Relaxed structures from a DFT study of a Si dangling bond (backed by three Si) near the interface of Al2O3 on Si(001)

They can include metastable forms and reference structures, such as a clean host or a free molecule. Learned potentials proposed many of the starting structures, and made any amorphous part.

A reaction's end (Al54H6NO93Si104, net moment 1 μB), relaxed in HSE06:
258
Lattice="10.8885 0 0 0 10.8885 0 0.0498 0.3116 31.9149" pbc="T T T"
O 1.401 4.226 0.086
O 4.01 7.079 0.131
Si 0.2 5.292 0.54
Si 5.083 5.908 0.531
Si 5.98 10.425 0.515
Si 8.351 2.577 0.55
Si 10.678 0.464 0.698
Si 2.525 3.185 0.727
Si 3.008 8.234 0.719
Si 7.713 8.773 0.707
Si 6.846 1.342 1.848
Si 1.355 6.953 1.826
Si 9.53 4.167 1.887
Si 6.778 6.96 1.854
Si 9.486 9.716 1.925
Si 1.402 1.557 1.997
Si 4.084 4.339 1.992
Si 4.272 9.676 1.996
Si 2.822 0.157 3.25
Si 5.496 2.841 3.161
Si 8.182 5.591 3.182
Si 0.022 8.319 3.196
Si 10.867 2.87 3.342
Si 2.691 5.661 3.323
Si 8.184 0.154 3.368
Si 5.52 8.279 3.372
Si 4.14 1.541 4.609
Si 6.836 4.217 4.559
Si 9.539 6.961 4.574
Si 1.405 9.676 4.57
Si 9.544 1.514 4.703
Si 1.365 4.254 4.656
Si 4.09 6.966 4.679
Si 6.86 9.649 4.713
Si 0.056 0.133 5.972
Si 5.475 0.165 5.998
Si 2.755 2.88 5.973
Si 8.175 2.9 5.998
Si 5.476 5.568 5.955
Si 10.895 5.622 5.984
Si 2.738 8.342 5.994
Si 8.228 8.29 6.019
Si 1.4 1.505 7.339
Si 4.119 4.233 7.33
Si 6.833 6.927 7.341
Si 1.386 6.972 7.349
Si 9.594 9.674 7.346
Si 6.835 1.525 7.364
Si 9.547 4.254 7.351
Si 4.102 9.691 7.353
Si 2.744 0.148 8.715
Si 8.226 0.152 8.694
Si 0.024 2.869 8.69
Si 5.465 2.891 8.703
Si 2.768 5.598 8.685
Si 8.197 5.599 8.72
Si 0.045 8.334 8.716
Si 5.475 8.312 8.691
Si 4.111 1.517 10.041
Si 1.396 4.235 10.032
Si 6.861 9.672 10.04
Si 9.564 1.511 10.09
Si 6.839 4.234 10.07
Si 4.128 6.946 10.069
Si 9.559 6.989 10.055
Si 1.387 9.682 10.097
Si 5.517 0.183 11.363
Si 2.737 2.854 11.388
Si 8.17 2.863 11.438
Si 0.04 5.62 11.367
Si 5.529 5.618 11.442
Si 2.756 8.299 11.421
Si 8.206 8.327 11.44
Si 0.024 0.146 11.476
Si 4.156 4.183 12.692
Si 9.536 4.296 12.704
Si 4.18 9.691 12.67
Si 1.399 1.524 12.812
Si 6.825 1.489 12.834
Si 1.377 6.937 12.781
Si 6.899 6.97 12.854
Si 9.517 9.687 12.851
Si 2.817 5.524 14.006
Si 10.836 2.947 14.054
Si 5.524 8.426 14.1
Si 2.856 10.998 14.057
Si 5.446 2.87 14.162
Si 8.273 5.577 14.223
Si 10.875 8.28 14.163
Si 8.147 0.153 14.269
Si 4.15 6.971 15.258
Si 1.434 4.196 15.359
Si 1.441 9.675 15.358
Si 9.495 1.662 15.514
Si 6.831 4.2 15.529
Si 4.099 1.481 15.553
Si 9.596 6.946 15.681
Si 6.766 9.69 15.709
Si 0.464 0.61 16.394
Si 2.153 2.289 16.559
Si 5.695 5.908 16.642
Si 2.672 8.137 16.61
Si 0.515 5.808 16.758
Si 7.954 2.732 17.038
Si 7.973 8.109 17.019
Si 5.599 0.442 17.084
O 1.565 7.023 17.139
O 6.851 6.919 17.27
O 6.97 1.388 17.499
H 0.152 0.319 17.822
H 4.92 5.356 17.768
O 3.591 8.707 17.794
O 2.179 2.359 18.22
O 0.44 5.046 18.206
O 8.516 8.762 18.384
O 8.284 3.35 18.467
O 5.199 0.387 18.717
Al 1.065 3.628 19.248
Al 1.61 0.856 19.282
O 1.487 10.036 19.278
Al 7.027 0.894 19.403
Al 3.731 8.263 19.452
O 8.783 0.61 19.601
O 2.501 4.668 19.603
O 5.428 7.604 19.619
O 0.343 2.054 19.676
O 5.408 4.7 19.833
Al 1.16 6.045 19.757
O 7.918 5.61 19.865
Al 8.643 9.635 19.926
O 2.243 7.475 19.993
Al 7.642 3.775 20.145
Al 6.257 6.148 20.061
O 10.689 7.199 20.095
O 6.587 2.301 20.312
Al 0.853 8.78 20.346
O 6.907 10.167 20.3
Al 4.446 0.216 20.4
O 2.902 1.059 20.492
Al 9.833 1.602 20.624
Al 3.902 4.424 20.588
O 0.283 4.672 20.578
Al 9.119 6.632 20.708
O 4.289 9.411 20.677
O 10.165 9.619 20.796
Al 6.026 8.722 20.96
O 8.072 8.105 21.082
O 9.071 3.131 21.157
O 4.141 3.029 21.635
O 6.118 6.601 21.803
O 5.237 0.732 21.908
O 10.623 0.921 22.026
O 3.409 5.489 22.017
Al 2.822 1.898 22.053
Al 5.861 2.5 22.064
O 6.939 4.051 22.066
Al 10.435 4.434 22.145
O 1.373 9.202 22.102
O 9.088 5.689 22.232
O 1.541 3.105 22.385
Al 10.64 10.027 22.504
O 6.217 9.135 22.725
Al 4.66 6.459 22.759
O 7.369 1.668 22.912
Al 8.203 8.432 22.893
Al 6.669 10.929 22.897
Al 8.329 3.121 22.979
Al 2.172 4.638 22.984
O 0.716 5.593 23.064
Al 7.228 5.57 23.114
O 3.981 7.965 23.235
O 9.996 8.295 23.173
O 8.352 10.213 23.224
O 2.181 0.871 23.314
O 10.076 3.154 23.428
Al 2.422 8.756 23.395
Al 0.436 1.796 23.495
O 5.3 2.73 23.972
O 5.487 5.562 23.994
Al 10.897 6.982 23.953
O 7.659 7.139 23.969
O 10.746 10.825 24.228
O 7.977 4.356 24.324
Al 4.982 9.17 24.255
O 2.988 4.145 24.447
O 5.728 10.821 24.48
O 1.465 7.832 24.563
Al 4.754 4.198 24.71
O 3.195 9.734 24.72
Al 9.135 10.472 24.806
Al 2.156 0.438 25.069
Al 5.091 1.417 25.085
O 1.059 2.046 25.28
O 10.267 6.159 25.379
Al 8.863 5.085 25.632
O 5.703 8.28 25.61
O 3.459 1.56 25.669
Al 7.401 7.671 25.67
O 8.583 9.028 25.651
Al 2.339 3.137 25.847
O 8.521 0.564 26.176
Al 2.032 8.448 26.169
O 1.452 10.23 26.426
O 4.508 4.328 26.484
O 7.727 6.11 26.497
O 5.879 1.99 26.576
O 1.863 4.876 26.631
O 3.482 7.431 26.732
O 9.885 4.223 26.821
Al 0.278 5.758 26.945
Al 3.432 5.704 27.068
Al 7.361 1.358 27.195
O 0.851 7.535 27.188
Al 8.237 9.771 27.288
Al 5.194 8.115 27.385
O 7.238 8.317 27.578
O 2.778 2.848 27.709
Al 4.747 2.861 27.688
Al 0.418 10.872 27.721
O 9.943 9.732 27.908
Al 9.682 2.991 28.009
O 7.981 2.629 28.182
O 5.628 6.55 28.239
O 7.085 10.877 28.243
O 10.631 1.526 28.324
Al 7.616 6.663 28.267
O 4.696 9.434 28.348
Al 10.657 8.149 28.44
O 9.498 6.867 28.476
O 0.532 5.225 28.701
O 4.452 1.346 28.807
Al 1.927 4.186 28.769
O 3.34 5.259 28.836
Al 2.721 1.527 28.944
O 1.792 10.934 28.938
O 5.626 3.779 28.953
Al 5.47 10.738 29.119
O 8.016 5.189 29.261
Al 5.019 5.405 29.408
Al 7.306 3.634 29.526
Al 9.834 5.406 29.608
O 9.927 3.503 29.698
O 1.673 2.704 29.851
O 0.431 8.643 29.914
H 7.563 7.666 30.047
Al 10.891 2.085 30.166
H 8.205 9.509 30.345
Al 1.368 9.951 30.38
O 5.755 10.858 30.842
H 9.221 8.33 30.884
O 5.501 5.543 31.04
N 8.271 8.697 30.95
O 0.406 0.462 31.054
O 7.53 3.156 31.154
O 10.279 6.034 31.172
O 2.584 9.567 31.486
H 3.368 2.854 31.562
O 9.77 1.99 31.906
